1. adsorbate-free W (110) facet, Cl atom (bonded to 3 W of the surface; one of 3 alike) of reacted Si2Cl6 (split into ClSi (on W), Cl2Si (on W) and 3 × Cl (on W)), surface coverage 0.88 nm⁻²: r2SCAN+rVV10 (remark: other products may be lower) length of the shortest bond from chlorine to surface tungsten 2.48 Å, longest Cl–W(surf) bond length 2.58 Å, vertical distance above the highest heavy atom of the adsorbate-free surface 1.9 Å